DFT results

- 4H-SiC [P63mc], C on Si's site next to a vacancy of Si, 4H polytype, charge -2, Cs symmetry, local vibrational mode: the 3rd highest of 4 found about its light atoms, mainly a stretch of C-C, in a phonon gap: r2SCAN meta-GGA (remark: the ground state's spin is unsure; further local modes may be missing) fraction of the mode's kinetic energy on one C atom 1.69 Å from the defect C atom 0.48, fraction of the mode's kinetic energy localized on the defect's C atom 0.14, fraction of the mode's kinetic energy on one C atom 1.67 Å from the defect C atom 0.09, fraction of the mode's kinetic energy on one C atom 1.71 Å from the defect C atom 0.04